Crystal & Space group & Functional & Remark & Result \\
\hline
orthorhombic VWAsP (101) surface & #31 & PET-MAD, on structures that it relaxed and DFT didn't & on the As side of (101), with the saddle 0.22 eV below the gas & MLIP activation barrier E$_{a}$ for H$_{2}$O dissociation from the gas phase at MLIP-optimized geometries 0.00 eV \\
orthorhombic gallium antimonate & #65 & DFT-HSE06 & - & calculated smallest direct gap 3.05 eV; calculated band gap in the presence of spin-orbit coupling 3.06 eV \\